Computed values

We ran PBE0-D3(BJ) on r²SCAN+rVV10 geometries on one HF molecule in a-SiCN:H with 39 at.% H (modeled as Si36N22C28H54) (in the limiting constriction of one cell, whose centre lies 2.38 Å from the nearest atom of the undistorted network, shortest contact 1.96 Å for H···H) (remark: not checked against measurements; the glass is a bond-switching model; for the intact gas, which may also react with the glass; the barrier is only a lower bound for its path; the top is approximate, as no saddle converged) and found that its activation energy of permeability (peak of the lowest-barrier path across the glass, gas-phase reference) is -0.21 eV and its bottleneck energy of the easiest diffusion path through the glass, relative to the most stable site is 0.49 eV.
We ran HISS on interstitial N in 4H-SiC (P63mc) (net spin 1 μB at charge 0 and 0 μB at charge -1, in a metastable form at charge 0) (remark: one vibration describes it poorly; such values missed their lab check) and found that its Huang–Rhys factor S for relaxation in charge state 0 from the geometry of charge state -1 is 27, its ħω_eff, charge state q = 0, along the 0/-1 configuration coordinate is 49 meV, its Huang–Rhys factor S for relaxation in charge state -1 from the geometry of charge state 0 is 23, its ħω_eff, charge state q = -1, along the 0/-1 configuration coordinate is 62 meV and its emission bandwidth at 0 K for hole capture by a center of charge -1 is 0.37 eV.
When an O vacancy near the interface of amorphous HfO2 on amorphous InGaZn4O7 (5.5 Å into the amorphous HfO2 from interface 2, at a site bonded to 4 Hf) is calculated with HSE (remark: one site in one model), the total spin moment in charge state +2 is 0.00 Bohr magnetons and the smallest Hf-Hf interatomic distance across the vacant site (charge state +2) is 3.56 Å.
We ran r²SCAN on an O atom (bonded to 3 In and 1 Zn; 3.55 Å from the defect) at an O vacancy holding two H (charge +2; as one H on metal and a hydroxyl; the missing O was bonded to 2 In and 2 Zn; nearest metals Zn at 1.7 Å, Zn at 1.9 Å, In at 2.9 Å, In at 3.4 Å and Ga at 3.5 Å) in InGaZnO4 (amorphous, quench rate = 270 K/ps) (remark: not checked against measurements; a learned potential made the glass; includes a lasting rearrangement of the glass; without the cell's charged background, about 0.2 eV higher per unit of positive charge; with the core hole its sign may differ) and found that its initial-state ΔBE(O 1s) vs. the O mean in the defect-free film is 0.36 eV and its O 1s binding energy shift without final-state effects, relative to the same atom in the absence of the defect is -0.28 eV.